First-principles data

We ran r2SCAN meta-GGA on Sr₃Mo₂Al₃ (Amm2, #38) and found that its mass density is 3.68 g/cc, its decomposition energy ΔEd (compound minus competing phases) is 99 meV atom⁻¹, its cohesive energy is 3.57 eV atom⁻¹ and its D(EF) is 0.79 per eV per atom. We ran r2SCAN+rVV10 on KNaMoO₂F₄ (P4/nmm, #129) and found that its mass density is 3.08 g/cc, its decomposition energy ΔEd (compound minus competing phases) is 166 meV atom⁻¹ and its cohesive energy is 4.53 eV atom⁻¹.